amorphous SiO2 with 4.1 OH per nm², carrying the product of O-H* + RuCp2 → O-Ru(C5H5)* + CpH, H2 adsorbed, A = 1.45 nm² per cell by transition-state theory on rev-vdW-DF2//r2SCAN+rVV10 (remark: not checked against measurements; one patch of a glass that a learned potential made; the precursor's own reaction is doubtful; the slab has a lower form) => log10 of the rate coefficient for molecular desorption in s⁻¹ at 150 °C 12.6